r2SCAN gives F bound to the C vacancy in WC (tungsten carbide) (space group P6̄m2) (F coordinated by 6 W and 8 C) a smallest ħω of the three localized F modes in a rigid host lattice of 43 meV, a second-lowest of the three local vibrational mode energies of F (host atoms fixed) of 43 meV and a highest F vibrational frequency ħω in the rigid-lattice approximation of 43 meV.
r2SCAN predicts that a F interstitial in TiB₂ (titanium boride) (space group P6/mmm) (F at its preferred site, with 1 B and 3 Ti in its coordination shell) has a smallest ħω of the three localized F modes in a rigid host lattice of 58 meV, a second-lowest of the three local vibrational mode energies of F (host atoms fixed) of 71 meV and a highest F vibrational frequency ħω in the rigid-lattice approximation of 71 meV.